{"formula": "trigonal sodium lead scandium fluoride (NaPbScF6)", "sg": "P-31c, no. 163", "xc": "r2SCAN", "mean electron mass [electron masses]": 1.10}
{"formula": "MoCoRu2", "sg": "P4/mmm", "xc": "r2SCAN", "field gradient Vzz (Mo) [×10²¹ V/m²]": -0.71, "field gradient's asymmetry (Mo)": 0.31, "quadrupole coupling size (Mo) [MHz]": 0.376, "highest NQR line (Mo) [MHz]": 0.111, "field gradient Vzz (Co) [×10²¹ V/m²]": 3.26, "field gradient's asymmetry (Co)": 0.55}